polar orthorhombic (Pca21) Hf0.5Zr0.5O2, (011) film at -1% biaxial strain, one quasi-random Hf16Zr16O64 cell, uniform polarization reversal through the tetragonal structure by DFT-r2SCAN (remark: not checked against measurements) -> ferroelectric switching barrier 60.3 meV per formula unit, spontaneous polarisation along c, taken as half the switched charge 54.4 μC cm⁻²
wurtzite GaN with In on 8.33% of the cation sites, (0001) film at +2% biaxial strain, one quasi-random Ga44In4N48 cell, lowest unconstrained path found for polarization reversal in 48 formula units by HSE06 on r2SCAN+rVV10 geometries (remark: not checked against measurements) -> ferroelectric switching barrier 99.8 meV per formula unit
wz-ZnO with Zr and compensating vacancies on 2.08% and 2.08% of the cation lattice sites, respectively, unstressed, one Zn46ZrO48 SQS, uniform polarity inversion across the flat-layer hexagonal state by r2SCAN+rVV10 (remark: not checked against measurements) -> ferroelectric switching barrier 83.3 meV per formula unit, energy difference between the reversed and initial states at fixed dopant positions 3.2 meV per formula unit, spontaneous polarisation along c, taken as half the switched charge 79.5 μC cm⁻²
Mg-Mo co-doped wurtzite GaN with 6.25% Mg and 2.08% Mo on the cation sites, zero stress, single Ga44Mg3MoN48 SQS, lowest-energy unconstrained switching path found, 48 f.u. reversed by DFT-PBEsol (remark: not checked against measurements) -> ferroelectric switching barrier 100.4 meV per formula unit
polar orthorhombic (Pca21) Hf0.5Zr0.5O2 with Ba on 3.12% of the cation sites and compensating vacancies on 1.56% of the O sites, (001) film at 0% biaxial strain, one quasi-random Zr16Hf15BaO63 cell, lowest unconstrained path found for polarization reversal in 32 formula units by DFT-PBEsol (remark: not checked against measurements; the path passes a structure below both polar states) -> ferroelectric switching barrier 22.4 meV per formula unit
HfO2:(Al,H) in the polar Pca2₁ phase, 6.25% cation-site Al and 3.12% anion-site H, 0 GPa, one Hf30Al2O62H2 quasirandom supercell, spatially uniform +P to −P switching, tetragonal pathway by DFT (LDA) (remark: not checked against measurements; the tetragonal structure is distorted) -> ferroelectric switching barrier 72.4 meV per formula unit, energy difference between the reversed and initial states at fixed dopant positions 36.0 meV per formula unit, spontaneous polarisation along c, taken as half the switched charge 53.1 μC cm⁻²
magnesium-doped Hf0.75Zr0.25O2 in the polar Pca2_1 phase, Mg on 6.25% of cation sites with compensating V_O on 3.12% of O sites, σ = 0, one Hf23Zr7Mg2O62 SQS supercell, coherent polarization reversal with polar/spacer layer exchange by DFT-r2SCAN (remark: not checked against measurements) -> ferroelectric switching barrier 58.5 meV per formula unit, energy difference between the reversed and initial states at fixed dopant positions 36.9 meV per formula unit, spontaneous polarisation along c, taken as half the switched charge 44.1 μC cm⁻²
Ga-La co-doped wurtzite AlN with 8.33% Ga and 8.33% La on the cation sites, unstressed, one Al40Ga4La4N48 SQS, uniform polarity inversion across the flat-layer hexagonal state by HSE06 on r2SCAN+rVV10 geometries (remark: not checked against measurements) -> ferroelectric switching barrier 296.4 meV per formula unit
polar Pca2₁ HfO2 with cation-site fractions of 6.25% Sr and 6.25% W, zero external stress, single Hf28Sr2W2O64 SQS cell, concerted ferroelectric switching by O migration across the cation layers via Pbcm by r2SCAN+rVV10 (remark: not checked against measurements) -> ferroelectric switching barrier 142.5 meV per formula unit, energy difference between the reversed and initial states at fixed dopant positions 1.4 meV per formula unit, spontaneous polarisation along c, taken as half the switched charge 68.5 μC cm⁻²
Be-doped wurtzite ZnO with Be on 25% of cation sites, (0001)-oriented film at -1% biaxial strain, single Zn36Be12O48 special quasirandom structure, lowest unconstrained polarization-switching path found for 48 formula units by DFT (LDA) (remark: not checked against measurements) -> ferroelectric switching barrier 58.0 meV per formula unit
wurtzite GaN with Ca on 33.3% of the cation sites and Nb on 16.7% of the cation sites, stress-free, one quasi-random Ga24Ca16Nb8N48 cell, uniform polarization reversal through the layered hexagonal structure by HSE06 on r2SCAN+rVV10 geometries (remark: not checked against measurements) -> ferroelectric switching barrier 129.9 meV per formula unit
Zn-Ge co-doped wurtzite GaN with 25% Zn and 25% Ge on the cation sites, unstressed, one Ga24Zn12Ge12N48 SQS, uniform polarity inversion across the flat-layer hexagonal state by DFT (LDA) (remark: not checked against measurements) -> ferroelectric switching barrier 445.5 meV per formula unit, energy difference between the reversed and initial states at fixed dopant positions 9.1 meV per formula unit, spontaneous polarisation along c, taken as half the switched charge 137.0 μC cm⁻²
magnesium-doped Hf0.5Zr0.5O2 in the polar Pca2_1 phase, Mg on 6.25% of cation sites with compensating V_O on 3.12% of O sites, biaxially strained (+2%) (001) film, single Hf15Zr15Mg2O62 SQS, coherent polarization reversal, O-crossing path through Pbcm (cation planes traversed) by DFT (LDA) (remark: not checked against measurements) -> ferroelectric switching barrier 148.0 meV per formula unit, energy difference between the reversed and initial states at fixed dopant positions 19.6 meV per formula unit, spontaneous polarisation along c, taken as half the switched charge 69.0 μC cm⁻²
polar orthorhombic (Pca21) HfO2 with Y on 12.5% of the cation sites and compensating vacancies on 3.12% of the O sites, with the dopants filling adjacent cation planes in turn, normal to the polar phase's b axis, stress-free, Hf28Y4O62 cell, uniform polarization reversal with the polar and spacer layers swapping roles by HSE06 on r2SCAN+rVV10 geometries (remark: not checked against measurements) -> ferroelectric switching barrier 56.0 meV per formula unit
layer-doped Pca21 ZrO2 (Al cation fraction 6.25%, adjacent cation planes parallel to the ab plane filled in succession, charge compensated by vacancies on 1.56% of the O sublattice), stress: 0, cell: Zr30Al2O63, polarization reversal path: lowest found without constraints, formula units switched: 32 by HSE06 on r2SCAN+rVV10 geometries (remark: not checked against measurements) -> ferroelectric switching barrier 26.7 meV per formula unit
polar Pca2₁ ZrO2 with cation-site fractions of 6.25% Al and 6.25% Ta, biaxially strained (0%) (001) film, single Zr28Al2Ta2O64 SQS, coherent polarization reversal by exchange of the polar and nonpolar spacer layers by r2SCAN+rVV10 (remark: not checked against measurements) -> ferroelectric switching barrier 32.1 meV per formula unit, energy difference between the reversed and initial states at fixed dopant positions 9.0 meV per formula unit, spontaneous polarisation along c, taken as half the switched charge 46.5 μC cm⁻²
polar orthorhombic Hf0.75Zr0.25O2 with Si substituting for 6.25% of the cations, zero external stress, single Hf23Zr7Si2O64 SQS cell, concerted ferroelectric switching by O migration across the cation layers via Pbcm by DFT-r2SCAN (remark: not checked against measurements) -> ferroelectric switching barrier 196.1 meV per formula unit, energy difference between the reversed and initial states at fixed dopant positions -0.8 meV per formula unit, spontaneous polarisation along c, taken as half the switched charge 83.9 μC cm⁻²
polar orthorhombic (Pca21) HfO2 with La on 6.25% of the cation sites and Ta on 6.25% of the cation sites, (001) film at +2% biaxial strain, one quasi-random Hf28La2Ta2O64 cell, lowest unconstrained path found for polarization reversal in 32 formula units by DFT (LDA) (remark: not checked against measurements; the path passes a structure below both polar states) -> ferroelectric switching barrier 19.9 meV per formula unit
gadolinium-doped HfO2 in the polar Pca2_1 phase, Gd on 12.5% of cation sites with compensating V_O on 3.12% of O sites, (111)-oriented film at +2% biaxial strain, single Hf28Gd4O62 special quasirandom structure, lowest unconstrained polarization-switching path found for 32 formula units by DFT-PBEsol (remark: not checked against measurements) -> ferroelectric switching barrier 29.2 meV per formula unit
polar orthorhombic (Pca21) HfO2 with Sc on 12.5% of the cation sites and compensating vacancies on 3.12% of the O sites, (111) film at +2% biaxial strain, one quasi-random Hf28Sc4O62 cell, uniform polarization reversal with oxygen crossing the cation planes, through Pbcm by HSE06 on r2SCAN+rVV10 geometries (remark: not checked against measurements) -> ferroelectric switching barrier 178.9 meV per formula unit
wurtzite AlN:Mg,Hf (25 cation% Mg, 25 cation% Hf, substituted only in every second basal plane), stress: 0, cell: Al24Mg12Hf12N48, polarization reversal path: lowest found without constraints, formula units switched: 48 by r2SCAN+rVV10 (remark: not checked against measurements) -> ferroelectric switching barrier 37.4 meV per formula unit
calcium-doped HfO2 in the polar Pca2_1 phase, Ca on 6.25% of cation sites with compensating V_O on 3.12% of O sites, (001)-oriented film at +2% biaxial strain, single Hf30Ca2O62 special quasirandom structure, lowest unconstrained polarization-switching path found for 32 formula units by DFT (LDA) (remark: not checked against measurements; the path passes a structure below both polar states; its saddle is one of uniform reversal) -> ferroelectric switching barrier 38.4 meV per formula unit
Hf0.5Zr0.5O2:(La,H) in the polar Pca2₁ phase, 3.12% cation-site La and 1.56% anion-site H, 0 GPa, one Zr16Hf15LaO63H quasirandom supercell, spatially uniform +P to −P switching, tetragonal pathway by r2SCAN+rVV10 (remark: not checked against measurements) -> ferroelectric switching barrier 62.9 meV per formula unit, energy difference between the reversed and initial states at fixed dopant positions 14.2 meV per formula unit, spontaneous polarisation along c, taken as half the switched charge 51.3 μC cm⁻²
lanthanum-doped HfO2 in the polar Pca2_1 phase, La on 12.5% of cation sites with compensating V_O on 3.12% of O sites, (001)-oriented film at 0% biaxial strain, single Hf28La4O62 special quasirandom structure, lowest unconstrained polarization-switching path found for 32 formula units by DFT-r2SCAN (remark: not checked against measurements) -> ferroelectric switching barrier 77.2 meV per formula unit
polar Pca2₁ HfO2 with cation-site fractions of 3.12% Sr and 6.25% Nb, 0 GPa, one Hf29Nb2SrO64 quasirandom supercell, spatially uniform +P to −P switching, tetragonal pathway by HSE06 on r2SCAN+rVV10 geometries (remark: not checked against measurements) -> ferroelectric switching barrier 59.2 meV per formula unit
polar orthorhombic (Pca21) ZrO2 with Y on 6.25% of the cation sites and Nb on 6.25% of the cation sites, (001) film at +2% biaxial strain, one quasi-random Zr28Y2Nb2O64 cell, lowest unconstrained path found for polarization reversal in 32 formula units by DFT-r2SCAN (remark: not checked against measurements; the path passes a structure below both polar states; its saddle is one of uniform reversal) -> ferroelectric switching barrier 3.6 meV per formula unit
polar Pca2₁ ZrO2 with cation-site fractions of 6.25% Mg and 6.25% W, zero external stress, single Zr28Mg2W2O64 SQS cell, concerted ferroelectric switching by O migration across the cation layers via Pbcm by DFT (LDA) (remark: not checked against measurements) -> ferroelectric switching barrier 118.5 meV per formula unit, energy difference between the reversed and initial states at fixed dopant positions 1.7 meV per formula unit, spontaneous polarisation along c, taken as half the switched charge 67.8 μC cm⁻²
polar Pca2₁ ZrO2 with cation-site fractions of 3.12% Mg and 3.12% W, zero stress, single Zr30MgWO64 SQS, lowest-energy unconstrained switching path found, 32 f.u. reversed by DFT-PBEsol (remark: not checked against measurements) -> ferroelectric switching barrier 23.4 meV per formula unit
charge-compensated Al/Gd co-doped polar orthorhombic Hf0.5Zr0.5O2 (Pca2_1) with Al on 6.25% and Gd on 6.25% of cation sites and vacancies on 3.12% of O sites, zero stress, single Hf14Zr14Al2Gd2O62 SQS, lowest-energy unconstrained switching path found, 32 f.u. reversed by DFT (LDA) (remark: not checked against measurements) -> ferroelectric switching barrier 41.7 meV per formula unit
polar Pca2₁ ZrO2 with cation-site fractions of 6.25% Y and 3.12% W, zero stress, single Zr29Y2WO64 SQS, lowest-energy unconstrained switching path found, 32 f.u. reversed by DFT-PBEsol (remark: not checked against measurements) -> ferroelectric switching barrier 24.1 meV per formula unit
Be-Si co-doped wurtzite GaN with 16.7% Be and 16.7% Si on the cation sites, zero stress, single Ga32Be8Si8N48 SQS, lowest-energy unconstrained switching path found, 48 f.u. reversed by HSE06 on r2SCAN+rVV10 geometries (remark: not checked against measurements) -> ferroelectric switching barrier 96.3 meV per formula unit
wz-Zn0.67Mg0.33O with Si and compensating vacancies on 4.17% and 4.17% of the cation lattice sites, respectively, zero stress, single Zn28Mg16Si2O48 SQS, lowest-energy unconstrained switching path found, 48 f.u. reversed by DFT-PBEsol (remark: not checked against measurements) -> ferroelectric switching barrier 19.0 meV per formula unit